First-principles data

InCaN (space group P6_3mc) by r2SCAN -> crystal density 5.05 g/cm^3, atomisation energy per atom 3.75 eV per atom
Na5InC12(BH4)2 (space group P3m1) by r2SCAN+rVV10 -> crystal density 2.16 g/cm^3, energy above the convex hull of competing phases 43 meV atom⁻¹, atomisation energy per atom 4.88 eV per atom, total density of states (TDOS) at E_F 0.17 per eV per atom
YZr2CN2 (space group P4/nmm) by r2SCAN -> crystal density 6.51 g/cm^3, energy above the convex hull of competing phases 68 meV atom⁻¹, atomisation energy per atom 7.06 eV per atom, total density of states (TDOS) at E_F 0.19 per eV per atom
Ir8Si (space group Cmmm) by r2SCAN -> crystal density 20.06 g/cm^3, energy above the convex hull of competing phases 102 meV atom⁻¹, atomisation energy per atom 6.94 eV per atom, total density of states (TDOS) at E_F 0.77 per eV per atom
AgThCsPo3 (space group P2_1/m) by r2SCAN+rVV10 -> crystal density 7.48 g/cm^3, energy above the convex hull of competing phases 31 meV atom⁻¹, atomisation energy per atom 3.85 eV per atom
Ti5V4C6 (space group P21/m) by r2SCAN -> crystal density 5.06 g/cm^3, energy above the convex hull of competing phases 69 meV atom⁻¹, atomisation energy per atom 6.60 eV per atom, total density of states (TDOS) at E_F 0.43 per eV per atom
CaNa3Cs4SbTe3 (space group C2/m) by r2SCAN+rVV10 -> crystal density 3.93 g/cm^3, energy above the convex hull of competing phases 14 meV atom⁻¹, atomisation energy per atom 2.76 eV per atom
NiAs2O6 (space group P-31m) by r2SCAN -> crystal density 5.79 g/cm^3, energy above the convex hull of competing phases -47 meV atom⁻¹, atomisation energy per atom 4.36 eV per atom